Computed values

compound & space group & case & method & remark & result \\
\hline
PdFeOTe & P4/nmm & (101) surface, 10.5 Å film & PBEsol & doubtful: the cells may differ in a second way, such as a distortion that only some of them made, so their differences needn't come from the stated change & work function 4.68 eV \\
KNa2P (potassium sodium phosphide) & No. 59 & (010) facet, 12.8-Å-thick slab & r2SCAN & - & ionization energy 2.65 eV \\
intermetallic Be4CoAl & No. 216 & neutral vacancy on the Co sublattice, cell size N_atoms = 48 & PBEsol+DMFT & - & largest lasting moment of a d shell in the paramagnet 0.095 μB; largest instantaneous moment of a d shell 1.299 μB \\
Ba2ZnO3 (barium zinc oxide) & No. 15 & substitutional Na impurity at the Ba site (site 2 of 2), substituted fraction x = 1/8 & HSE06 & - & net spin moment of the cell 1 μB; largest spin moment on one atom 0.175 μB \\